Simulation summary

We ran transition-state theory on HSE06-D3(BJ)//r2SCAN+rVV10 on the reaction N-AlH2(NMe3)* + NH3 → N-AlH(NH2)(NMe3)* + H2 (co-reactant's ligand exchange; following N-H* + AlH3(NMe3) → N-AlH2(NMe3)* + H2; the grafted Al is bonded to one N and two NH2 of the surface) on AlN(10-10), with one NH2 on each top Al and one H on each top N (0.93 nm² cell) (remark: r2SCAN+rVV10 missed its lab check on barriers) and found that its lg(r/s⁻¹) per vacant site for reaction from the gas phase at 100 °C and 1 Torr is -1.7, its lg(r/s⁻¹) per vacant site for reaction from the gas phase at 200 °C and 1 Torr is -1.0, its lg(r/s⁻¹) per vacant site for reaction from the gas phase at 300 °C and 1 Torr is -0.5, its lg(r/s⁻¹) per vacant site for reaction from the gas phase at 400 °C and 1 Torr is -0.1, its log10(k_f/s⁻¹) at 100 °C starting from the adsorbed pre-reaction complex is 2.9 and its log10(k_f/s⁻¹) at 200 °C starting from the adsorbed pre-reaction complex is 4.8.